Simulation summary

Compound; System; Theory; Remark; Result
Ru occupying Ti sites at the (011) twin plane in C54 TiSi2; 0.88 at./nm² of solute, a < b < c; r²SCAN; the solute's site lies off the boundary plane; "shortest Ru-Si distance 2.46 Å; Bader charge of the Ru solute -0.71 e; expansion normal to the boundary, relative to the clean one -0.02 Å"
Σ11 (113)[1-10] symmetric tilt grain boundary of CaF2-structured CoSi2 with substitutional Ru on Si sites; number of solute atoms per unit GB area = 2.13 nm⁻²; r²SCAN; -; "shortest Ru-Si distance 2.40 Å; shortest Ru-Co distance 2.69 Å; Bader charge of the Ru solute -0.81 e; expansion normal to the boundary, relative to the clean one -0.08 Å"